Calculated properties

rev-vdW-DF2 run on a-SiO2 with 4.1 surface OH sites per nm², band of the symmetric N-C stretch of CH3 bonded to N (mixed with the rock of CH3 bonded to N; one mode per cell) at the reacting site after the step O-H* + O-Hf(C5H5)(NMe2)2* → (O)2Hf(C5H5)(NMe2)* + HNMe2 (earlier: HfCp(NMe2)3 binds at O-H and loses NMe2 as HNMe2), slab model with a cell area of 1.5 nm² (remark: not checked against measurements; one small patch, and a learned potential made the glass; the product may have lower forms) finished: I_IR per cell (E ⊥ surface) = 31 km/mol
DFT-PBEsol run on β-Si3N4(0001) with surface densities of 6.0 nm⁻² for NH2 and 6.0 nm⁻² for NH, band of the antisymmetric N-H stretch of NH2 bonded to Mo (mixed with the antisymmetric N-H stretch of NH2 bonded to Si; one mode per cell) at the reacting site after the step N-MoF5* + NH3 → N-MoF4(NH2)* + HF (earlier: MoF6 binds at N-H and loses F as HF; one surface proton had also moved), slab model with a cell area of 1.5 nm² (remark: not checked against measurements; the product may have lower forms; rough, from few k-points) finished: IR intensity per cell summed over both in-plane directions = 17 km/mol
r2SCAN+rVV10 run on H-terminated Si(110) (one H per surface Si atom), band of the Si-H stretch of SiH bonded to three Si (one mode per cell) at the reacting site before the step Si-H* + HfCl4 → Si-HfCl3* + HCl, slab model with a cell area of 1.3 nm² (remark: not checked against measurements; this method's intensities are noisy on Si and Ge, and weak ones by twofold or more) finished: I_IR per cell (E ⊥ surface) = 9.4 km/mol
r2SCAN+rVV10 run on hydroxylated α-Al2O3(0001) (15.3 bridging OH/nm²), band of the skeletal bend at CH bonded to two C and Hf (mixed with the skeletal bend at Hf bonded to six C and four O; bend of CH bonded to two C and Hf; the higher in wavenumber of 2 such; one mode per cell) at the reacting site after the step O-H* + Hf(MeCp)2Me(OMe) → O-Hf(MeCp)2(OMe)* + CH4, slab model with a cell area of 1.4 nm² (remark: not checked against measurements; the product may have lower forms) finished: I_IR per cell (E ⊥ surface) = 0.1 km/mol